First-principles data

transition-state theory on r2SCAN+rVV10 (no better than guessing on published processes) predicts that the initial uptake of HfCl4 after the inhibitor butylphosphonic acid (100 Pa; a layer with a one-molecule gap in each cell wherever it stays) on bare Mo(110) versus amorphous SiO2 with 4.1 OH per nm² (precursor at 10 Pa) (remark: this method missed its lab check on sticking probabilities; first steps on ideal surfaces, not a film's selectivity; one patch of a glass that a learned potential made; the limits are for a further step that takes 1 s or no time; the slab has a lower form; this approach missed its lab check on selectivity; uptake on Mo(110) is rough; uptake on SiO2 may be too high) has a lower bound on log10 of the ratio of uptake rates, Mo(110) to SiO2, at 150 °C of -27.6, a lower bound on log10 of the ratio of uptake rates, Mo(110) to SiO2, at 250 °C of -23.1, a lower bound on log10 of the ratio of uptake rates, Mo(110) to SiO2, at 350 °C of -20.0, an upper bound on log10 of the uptake-rate ratio, Mo(110) to SiO2, at 150 °C of -20.4, an upper bound on log10 of the uptake-rate ratio, Mo(110) to SiO2, at 250 °C of -17.3 and an upper bound on log10 of the uptake-rate ratio, Mo(110) to SiO2, at 350 °C of -15.1.